1. MgSbSe₃, isolated sheet: DFT (PBE) ionization potential (IP) 6.0 eV